[PBEsol ΔSCF on r²SCAN+rVV10 geometries] a-InGaZnO4 functionalized with OH at 6.9 groups/nm², surface Ga atom (bonded to 3 O, and to N of the adsorbate; 1.0 Å below the adsorbate-free surface's top heavy atom) beside reacted Zr(NEtMe)4 (turned into C12H33N4Zr (with H from the slab, on Ga and O)), surface concentration Γ = 0.43 nm⁻² (remark: its lab check passed, but had no case like this; one small patch, and a learned potential made the glass; the surface is metastable, as it has a lower form; its calibration, in a metal, may not carry over; other products may be lower): Ga 2p3/2 binding energy (referenced to the vacuum level of the adsorbate-free surface, calibrated to one measured line) = 1121.61 eV
[r²SCAN ΔSCF on r²SCAN+rVV10 geometries] bare GaAs(110) surface, surface Ga atom (bonded to 3 As, and to Cl of the adsorbate; 0.3 Å below the adsorbate-free surface's top heavy atom) beside reacted Si2Cl6 (split into Cl5Si2 (on As) and Cl (on Ga)), surface concentration Γ = 0.74 nm⁻² (remark: its lab check passed, but had no case like this; its calibration, in a metal, may not carry over; other products may be lower): Ga 2p3/2 binding energy (referenced to the vacuum level of the adsorbate-free surface, calibrated to one measured line) = 1121.98 eV
[PBEsol ΔSCF on r²SCAN+rVV10 geometries] bare GaN(10-10) surface, surface Ga atom (bonded to 3 N, and to Cl of the adsorbate; 0.1 Å above the adsorbate-free surface's top heavy atom) beside reacted Cl2 (split into Cl (on N) and Cl (on Ga)), surface concentration Γ = 1.01 nm⁻² (remark: its lab check passed, but had no case like this; its calibration, in a metal, may not carry over; other products may be lower): Ga 2p3/2 binding energy (referenced to the vacuum level of the adsorbate-free surface, calibrated to one measured line) = 1122.18 eV
[PBEsol ΔSCF on r²SCAN+rVV10 geometries] (010)-oriented β-Ga2O3 with a hydroxylated surface (terminal OH: 5.8 × 10¹⁴ cm⁻², bridging OH: 5.8 × 10¹⁴ cm⁻²), surface Ga atom (bonded to 4 O, and to F of the adsorbate; 1.9 Å below the adsorbate-free surface's top heavy atom) beside reacted HF (split into F (on Ga) and H2O (with OH from the slab, with no bond to the surface)), surface concentration Γ = 0.73 nm⁻² (remark: its lab check passed, but had no case like this; its calibration, in a metal, may not carry over; other products may be lower): Ga 2p3/2 binding energy (referenced to the vacuum level of the adsorbate-free surface, calibrated to one measured line) = 1122.57 eV